Crystal, Case, Functional, Remark, E_ads (negative for stable adsorption) [eV]
"GaMe3 adsorbed on Si(100)-(2×1), with one H on each dimer atom", "undissociated, 0.85 molecules/nm²", rev-vdW-DF2//r2SCAN+rVV10, "not checked against measurements; at best metastable, as a reacted form is lower in r2SCAN+rVV10", -0.43
PH₃ on amorphous SiO₂ with 4.1 Si-CH₃ groups/nm², "undissociated, 0.69 molecules/nm²", ωB97M-V//r2SCAN+rVV10, "not checked against measurements; one small patch, and a learned potential made the glass", -0.34